## BiFexAl1−xO3 (x = 0.75) [R3c, #161], statistically disordered mixed crystal
r²SCAN+U results
formation energy: -1.7 eV/atom